Calculated properties

amorphous-phase InGaZnO4, O atom (neighbours Ga at 1.82 Å (which has 5 O), In at 2.03 Å (6 O), Zn at 2.25 Å (5 O)), quenched structure 5, no defects, broadening of 1 eV, energy axis shifted so the ZnO peak matches experiment | LAK with a full core hole on r²SCAN geometries (remark: not checked against measurements; a learned potential made the glass) | oxygen K-edge photoabsorption cross section at peak 1 of 2 1.09 Mb | σ_abs at O K-edge peak 2 of 2 0.69 Mb